We ran PBE0@PBE on a sheet of BiSbSeTe2 in R3m (1 layer) and found that its calculated band gap is 1.7 eV.
We ran MACE-MPA-0+D3(BJ) (machine-learned potential) on the ferroelectric TaLiO3 (11-20) surface (10.4 Å film) and found that its surface energy is 1.5 J/m².
When the CuPt-type GaInP2 (11-20) surface (8.0 Å film) is calculated with PBEsol+D3(BJ) (remark: doubtful: it includes the strain energy of another functional's geometry), the surface energy is 1.0 J/m².
We ran PET-OMat-S (machine-learned potential) on Co2GeSi in P21 and found that its volume is 12 Å³ per atom.
We ran HSE06 hybrid DFT on the β-NaBH4 (001) surface in P4_2/nmc (5.8 Å film) and found that its electron affinity is 0.8 eV.
We ran r2SCAN meta-GGA on Hf8C5 in R-3m (remark: doubtful: the average over energy may be far from the value at the Fermi level itself, and can even change the other way) and found that its density of states within about 0.4 eV of the Fermi level is 0.363 states/eV per atom.
When a 2D sheet of monoclinic GeBiSbTe4 in P2_1/m (1 layer) is calculated with DFT-LDA (remark: doubtful: it includes the strain energy of another functional's geometry), the formation energy is -0.1 eV per atom.
When monoclinic Pb3SnTeSe3 in Pm is calculated with rVV10, the volume is 32 Å³ per atom.